First-principles data

TaNbMo2C2 (space group P3m1), P3m1 order with 20% unlike pairs / LDA / D$_{calc}$: 10.59 g cm⁻³ / average distance from each atom to its closest neighbor: 2.125 Å / lattice constant a: 3.061 Å / unit cell dimension c: 18.93 Å
cubic cadmium telluride / r2SCAN / D$_{calc}$: 5.653 g cm⁻³ / average distance from each atom to its closest neighbor: 2.840 Å / lattice constant a: 6.558 Å / minimum Cd–neighbor distance d$_{min}$: 2.840 Å; vs measured: density 5.85 g/cm³ (cubic), a = 6.482 Å (zincblende, 298 K)
ordered Ge$_{0.25}$Si$_{0.75}$O$_{2}$ (space group Immm) / PBE / D$_{calc}$: 4.660 g cm⁻³ / average distance from each atom to its closest neighbor: 1.789 Å / lattice constant a: 5.497 Å / cell length b: 6.050 Å / unit cell dimension c: 6.104 Å / average distance from the Ge site to its 6 nearest neighbors: 1.884 Å
SrAgSCl (space group P4/nmm) / r2SCAN / D$_{calc}$: 4.733 g cm⁻³ / average distance from each atom to its closest neighbor: 2.798 Å / lattice constant a: 4.442 Å / unit cell dimension c: 9.355 Å / average distance from the Cl site to its 4 nearest neighbors: 2.896 Å